Calculated properties

PBEsol gives the (100) surface of InPS2Se2 [C2] (8.8 Å film) an avg. NN distance rNN of 2.181 Å, a distance between the top and bottom atomic planes of the slab of 8.516 Å and a minimum interatomic distance of 2.043 Å.
PET-OMat-S (machine-learned potential) gives In5Ga2As7 [R3m, #160] a compression modulus of 51 GPa.
r2SCAN gives Co2Ni2Cu3 [R3m, #160] a unit-cell edge length a of 2.485 Å and a length of lattice vector c of 43.03 Å.
HLE16 predicts that an isolated sheet of ordered Sb2S0.5Te2.5 [C2/m, #12] (2 layers) has a valence band maximum below the vacuum level of 6.04 eV.
r2SCAN predicts that Ta3Nb2VN3 [Cm, #8] has a N(E) within ~0.4 eV of EF of 0.428 states/eV per atom and a ΔE_mix vs. Cm TaNbN and Cm TaVN of 9.336 meV/atom.
HSE06 predicts that a P-on-O substitution (3-fold site) in β-CoSO4 (1 in 32) (remark: not the ground state) has a calculated largest eigenvalue gap in the neighborhood of the Fermi level of 2.754 eV, a calculated HOMO-LUMO energy gap ΔEHL of 2.754 eV, a total spin moment ms of the cell of 21 μ_B and a maximum spin magnetic moment on a single atom of 2.701 μ_B.
MGGAC predicts that a (100)-cut slab of CaRuCuSi2 (about 8 Å thick, with Sr for the outermost Ca) has a N(E) within ~0.2 eV of EF of 0.531 states/eV per atom.
PBEsol predicts that a Ta2PdAl3(10-10) slab [P63/mmc, #194] (13.4 Å film) has an E_surf of 2.31 J/m^2.
PBEsol predicts that a neutral missing Ge atom in ordered CaZnSi0.5Ge0.5 [P-6m2, #187] (24-atom cell) has a N(E) within ~0.4 eV of EF of 0.357 states/eV per atom.
SevenNet-l3i5 (machine-learned potential) predicts that Mg2GeSi2O8 [C2/m, #12] has an elastic Debye temperature θD of 656.4 K.
LDA predicts that an As-on-Ge substitution (site 6 of 8) in SnGe2 [Cm, #8] (1 in 24) has a substitutional energy of 0.43 eV.
PBEsol gives a F-on-O substitution (site 2 of 6) in LaTiNbO6 [C2, #5] (1 in 24) a substitutional energy of 0.22 eV.
PET-OMAD-S (machine-learned potential) gives V2AuS4 [Imm2, #44] an E_f of -0.87 eV/atom.
HSEsol gives the (010) surface of Au2Ag7Ga2 [C2/m] (4.0 Å film) (remark: doubtful: it includes the strain energy of another functional's geometry) an E_surf of 1.16 J/m^2.
HSE06 predicts that a (10-10)-cut slab of Ti6SnSb2 (about 12 Å thick (on the ordered crystal's own axes)) has a WF of 3.84 eV.
r2SCAN predicts that ordered Mg0.75Cd0.25B2 [P6/mmm, #191] has an atomic volume of 9.9 Å³ per atom.